* oxygen-deficient Mg-doped rutile TiO<sub>2</sub> (1 Ti-site Mg and 1 O vacancy in 16 f.u.), lowest arrangement found, stress-free, space group Cm, the ideal rutile cell's axes a ≤ b: r2SCAN+rVV10 (remark: not checked against measurements; undoped rutile TiO2 comes out much too soft; includes local shifts around the defects) average polar shift of Ti in the a direction 0.020 Å, mean polar off-centring of titanium along the b axis 0.020 Å, average polar shift of Ti in the c direction 0.044 Å
* a-InGaZnO (In:Ga:Zn = 4:2:3), O atom (bonded to 3 In and 1 Zn; 3.32 Å from the defect) at an O vacancy (charge +2; the missing O was bonded to 2 In, 1 Ga and 1 Zn; nearest metals Zn at 2.0 Å, In at 2.2 Å, Ga at 2.3 Å, In at 2.6 Å and Zn at 3.1 Å): LAK on r2SCAN geometries (remark: such values missed their lab check; a learned potential made the glass) oxygen-17 quadrupolar coupling C_Q 3.33 MHz
* alpha-quartz SiO<sub>2</sub> (P3<sub>2</sub>21), nearest-neighbor V<sub>O</sub>–Mg<sub>Si</sub> pair, charge +1, spin 1/2, about C1 symmetry, nucleus: Si with 4 O at 1.58 to 1.81 Å, part of the defect, 5.81 Å from the atom with the most spin: HSE06 (remark: HSE06, which gave the structure, may spread the hole too far; the isotropic part lacks core polarization) isotropic hyperfine interaction with the ²⁹Si nucleus 0.00 MHz, anisotropic ²⁹Si hyperfine constant b (A∥ = a + 2b) -0.07 MHz
* aqueous cleavage of the Si-O bond of Si(CH2Cl)(OH)2-OSiH3 (a cluster model of a low-k film or a silane's monolayer) by OH⁻, 3 further explicit waters, etchant at 1 mol/L, associative path: ωB97M-V/SMD//B3LYP-D4 (remark: this method missed its lab check) ΔE<sub>el</sub>(separated reactants → reactant complex) -92.7 kJ mol⁻¹, electronic energy of the first saddle point (Si–O bond making with H transfer) relative to the separated-reactant asymptote -38.7 kJ mol⁻¹, electronic energy of the intermediate (IM, adduct) relative to the separated-reactant asymptote -83.6 kJ mol⁻¹, electronic energy of the silicon–oxygen bond cleavage transition state (TS2) referenced to the infinitely separated reactants -51.9 kJ mol⁻¹, electronic energy of the post-reaction complex with respect to the separated reactants -89.0 kJ mol⁻¹
* one H substituting for O in amorphous InGaZnO<sub>4</sub>, mean over 5 sites with 3 In + 1 Zn around the site, Fermi level at the conduction band minimum, against ½O2 and ½H2: HSE06 (remark: a learned potential made the glass; not checked against measurements; some of its traps are shallow in r2SCAN, and may ionise in a larger cell) energy required to form the defect in charge state -1 4.72 eV
* cubic TiN (Fm-3m), one H atom captured by the Ti monovacancy, H next to 1 N: r2SCAN+rVV10 on rescaled r2SCAN geometries (remark: not checked against measurements) interstitial H–vacancy binding energy without zero-point correction (positive = attractive) 1.86 eV, zero-point-corrected vacancy binding energy E<sub>bind</sub> of interstitial H (ZPE from r2SCAN, positive when binding is favorable) 1.82 eV
* gaseous Pd(CO)4, name: tetracarbonylpalladium: r2SCAN-D4//ωB97X-D3(BJ) (remark: not checked against measurements) VIE 9.17 eV, adiabatic IP 8.47 eV, AEA to a weakly bound anionic complex of fragments 0.77 eV, VDE (fragmented anion, loosely held together) 1.36 eV
* anatase TiO<sub>2</sub>(001) hydroxylated to 4.7 terminal OH per nm², etch step *Ti + *OH + HBr(g) → *Ti-Br + H2O(g) (HBr turning OH into H2O), 1.28 nm² cell: HSE06-D3(BJ)//r2SCAN+rVV10 (remark: not checked against measurements) ΔE<sub>ads</sub> before reaction (negative if bound) -0.48 eV, ΔE<sub>r</sub> from isolated reactants to desorbed products 1.24 eV, energy of reaction from the isolated reactants to the adsorbed products, without desorption -0.64 eV
* a-InGaZnO (In:Ga:Zn = 1:4:1), O atom (bonded to 2 In and 1 Ga; 3.23 Å from the defect) at interstitial H (charge +1; as a hydroxyl; nearest metals Ga at 2.5 Å, Zn at 2.5 Å, In at 3.0 Å, Ga at 3.4 Å and In at 3.4 Å): LAK on r2SCAN geometries (remark: such values missed their lab check; a learned potential made the glass) oxygen-17 quadrupolar coupling C_Q 5.98 MHz
* graphene with an adsorbed In_3 cluster, lowest flat-lying form: r2SCAN+rVV10 closest In···In contact within the cluster 3.09 Å, d<sub>min</sub>(C_surf) 2.94 Å, Bader net charge on the supported cluster (positive = electron-deficient) 0.68 e, cluster-projected net spin moment, Hirshfeld scheme 1.5 Bohr magnetons, cluster–substrate binding energy excluding the relaxation of the detached cluster (positive = bound) 0.68 eV
* isolated K⁰–Kr⁰ atom pair, lowest electronic state found, relative to the separate atoms: scalar-relativistic MP2 (remark: not checked against measurements) E<sub>int</sub> at R = 2.6 Å 0.750 eV, E<sub>int</sub> at R = 2.8 Å 0.390 eV, E<sub>int</sub> at R = 3 Å 0.214 eV, E<sub>int</sub> at R = 3.25 Å 0.113 eV, E<sub>int</sub> at R = 3.5 Å 0.066 eV
* Si(001)-2×1 with all other surface sites capped by H, band of the Ge-H stretch of GeH bonded to Ge and two Si (one mode per cell) at the reacting site after the step NH3(g) → NH2* + H* (at the two atoms of one dimer (bare Ge and bare Ge)), 2.4 nm² cell: r2SCAN+rVV10 (remark: the product may have lower forms) vibrational frequency in the harmonic approximation 2074 1/cm, ν<sub>anh</sub> (Morse estimate) 1994 1/cm, harmonic wavenumber ν̃ of the deuterated analogue (D instead of H) 1477 1/cm
* formation of cyclo[CCHCH(O)CHCH]* and H* from cyclo[CH(O)CHCHCHCH]* on the Ru(10-11) facet: rev-vdW-DF2 (remark: not checked against measurements) ΔE<sub>rxn</sub> (species adsorbed separately) -0.06 eV
* polar dissociation of an isolated AlF<sub>2</sub>Br molecule to AlFBr⁺ and F⁻ by electron impact: B2GP-PLYP-D3(BJ)//ωB97X-D3(BJ) (remark: not checked against measurements) thermodynamic energy threshold E<sub>thr</sub> at 0 K 11.19 eV
* hydrolysis of the Si–Sn bond in the SiGeSn cluster model SiF<sub>3</sub>-SnH<sub>3</sub> by H2O in aqueous solution, 3 further explicit waters, in pure water, associative path: DLPNO-CCSD(T)/CBS//B3LYP-D4 plus ωB97M-V/SMD solvation (remark: this method missed its lab check; in ωB97M-V/SMD it lies below a neighboring minimum, so is no barrier from that side) relative Gibbs energy of TS2 (hydrogen transfer, 25 °C, separated reactants as zero) 27.8 kJ mol⁻¹
* CH<sub>3</sub>N(CH<sub>3</sub>)CH<sub>2</sub>CHNCH<sub>3</sub> adsorbed on NiSi(111) exposing both Ni and Si atoms: r2SCAN+rVV10//rev-vdW-DF2 (remark: the same calculation in rev-vdW-DF2 missed its lab check) chemisorption or physisorption energy (negative if bound) -3.11 eV, energy of formation from CH<sub>4</sub>(g), NH<sub>3</sub>(g) and H<sub>2</sub>(g) 3.66 eV
* gas-phase reaction Sb(OtBu)3 → Sb(OtBu)2 + OtBu: PBE0-D3(BJ) (remark: not checked against measurements) bond dissociation energy at 298 K (as an enthalpy) 305.4 kJ mol⁻¹, entropy of reaction at 298 K and 1 bar 205 J/(mol K)
* vacant O site near the interface of SiO<sub>2</sub> on 4H-SiC (0001) and (000-1), 5.3 Å into the amorphous SiO2 from interface 2, the C face, (000-1), of 4H-SiC against SiO2, at a site bonded to 2 Si: HSE06 (remark: one site in one model; a metastable level; this method missed its lab check) E<sub>vert</sub>(+2 → +1) − E<sub>V</sub> in 4H-SiC 3.34 eV, ionic relaxation energy in charge state +1 after a vertical transition from charge state +2 2.23 eV, ΔQ between the relaxed geometries of charge states +2 and +1 3.1 amu^½ Å
* W(110)/amorphous HfO<sub>2</sub>/W(110) stack, Hf atom (bonded to 4 O at 2.00 to 2.04 Å and 1 W at 3.18 Å; 2.5 Å into the amorphous HfO2 from the electrode's outer plane) in a stack: LAK ΔSCF on r2SCAN geometries (remark: atoms' shifts narrowly missed their lab check; one small model of the interface; the stack has a lower, rebuilt form; a final state screened by an electron from the metal, up to 1 eV under the poorly screened one; the shift's zero is unsure by a few tenths of an eV; the frozen core made Hf's shifts 21% too large in test molecules) Hf 4f binding energy shift relative to the average in amorphous HfO<sub>2</sub> at 3 to 5.5 Å from the metal -0.99 eV
* GaN(10-10), with one NH2 on each top Ga and one H on each top N, band of the rock of NH2 bonded to Ga (mixed with the wag of NH2 bonded to Ga; 6 modes per cell), 1.0 nm² cell: PBEsol (remark: not checked against measurements) infrared intensity per cell for polarization perpendicular to the surface 1.8 km/mol
* CCHCHCHC(C)CC adsorbed on Mo(321): rev-vdW-DF2 nearest surface Mo distance from adsorbate C 2.06 Å, longest carbon-carbon bond length in the adsorbate 1.53 Å
* amorphous phase of Si<sub>2</sub>N<sub>2</sub>O, reaction Si-N + H2O → Si-OH + H-N of one molecule with one Si-N bond, at one 1.75 Å bond picked as typical, with the attacked Si bonded to 4 N, and the leaving N to 3 Si at angles of 90° and 151° to the bond: PBE0-D3(BJ) on r2SCAN+rVV10 geometries (remark: barely checked against measurements; a learned potential made the glass; probably about 0.2 eV too low, to judge by coupled cluster on molecules) saddle-point energy (isolated molecule + pristine glass taken as zero) 2.29 eV
* the gas-phase dissociation AlCl(OMe) → Al(OMe) + Cl: ωB97M-V//ωB97X-D3(BJ) (remark: not checked against measurements) bond dissociation energy at 0 K 2.81 eV
* 4H-SiC (P63mc), Ni on C's site, 4H polytype, quasi-cubic (k) C site, charge +2, Ni relaxed off the site, like an interstitial beside a vacancy, no free-carrier scattering, 1e20 defects/cm³, averaged over directions: r2SCAN + T-matrix and Boltzmann transport (remark: this method missed its lab check on dopants that give free carriers; the defect's scattering is probably a little low) κ<sub>L</sub> reduction at room temperature 69 %, increase in inverse thermal conductivity at room temperature 5.1 m K/kW